Task: estimate the SevenNet-0 (machine-learned potential) result for Ca2BiTaO6 [P4/mmm, tetragonal] (remark: without LO-TO splitting).
Answer: ω_max(Γ) 768 cm-1

Q: What does PBEsol give for a nanosheet of WS2?
A: The frequency of the lowest Γ-point optical mode (negative values denote imaginary frequencies) is 289.9 cm-1.

Q: What does rev-vdW-DF2 give for Ge2BiAsTe5 [P3m1]?
A: The enthalpy of formation is -0.10 eV/atom.

Q: What does PBEsol give for Ta2NbN3 [P-62m]?
A: The computed bandgap is 0.00 eV.

Task: estimate the HSE06 result for MgZrTiO5 [Amm2, orthorhombic] (shear strain of +4.5% between the [100] and [010] directions).
Answer: computed bandgap 4.71 eV

Q: What does r2SCAN+rVV10 give for InScAsI [P-6m2, hexagonal] (remark: doubtful)?
A: The density of states within about 0.2 eV of the Fermi energy is 0.378 states/eV per atom.

Q: What does r2SCAN give for PtPdSi2 [Pmc2_1, orthorhombic] (+1.2% isotropic strain within the (010) plane)?
A: The a-axis lattice constant is 3.586 Å, the b-axis length is 5.979 Å, the cell length c is 5.649 Å, the ρ_calc is 9.807 g/cm^3, the mean NN distance is 2.432 Å and the shortest Si–X distance (X in the first shell) is 2.412 Å.

Q: What does PBE+U give for CoP2O6 [P42/mnm] (remark: doubtful)?
A: The hole eff. mass (directional harmonic avg.) is 1.211 m_e.